Task: estimate the LDA result for NiIr2Se4 (space group C2/m) (-2.4% [001] uniaxial strain).
Answer: electronic density of states near the Fermi level (within about 0.2 eV) 0.721 states/eV per atom

Task: estimate the r2SCAN+D3(BJ) result for carbon dioxide (CO2) (space group P42/mnm) (at p = 0.5 GPa) (remark: doubtful).
Answer: cell length a 4.173 Å

Q: What does PET-OMat-S (machine-learned potential) give for Ti2Rh2CoCuAl2 (space group P-4m2)?
A: The arithmetic mean of the Voigt and Reuss shear moduli is 63.07 GPa, the polycrystalline Young's modulus (Hill) is 167.8 GPa, the C11 is 271.4 GPa, the C12 is 87.44 GPa, the C13 is 140.8 GPa and the C33 is 205.2 GPa.

Q: What does MACE-MPA-0 (machine-learned potential) give for ScMnAu2 (space group P4/mmm) (remark: not the ground state)?
A: The arithmetic mean of the Voigt and Reuss shear moduli is 24.88 GPa, the polycrystalline Young's modulus (Hill) is 68.58 GPa, the C11 is 139.1 GPa, the C12 is 45.72 GPa, the C13 is 99.69 GPa and the C33 is 121.3 GPa.

Q: What does HSE06 give for SrYMg4Pt2 (space group Amm2)?
A: The heat of formation is -0.70 eV atom⁻¹.

Task: estimate the PBEsol result for Cd5ZnSSe5 (space group P3m1) ((0001) biaxial strain, ε = -1%).
Answer: mean atomic volume 26.2 A^3/atom

Task: estimate the HSE06 result for strontium trisulfide (SrS3) (space group P-421m).
Answer: C33 69.65 GPa, C44 20.56 GPa, Poisson's ratio (Hill) 0.248, vL (polycrystal) 4.610 km s⁻¹, aggregate shear-wave velocity VS 2.669 km s⁻¹ and elastic Debye temperature θD 312.3 K

Q: What does MACE-MPA-0 (machine-learned potential) give for Ti4Pt2Si3Ge (space group Amm2)?
A: The heat of formation is -0.82 eV atom⁻¹.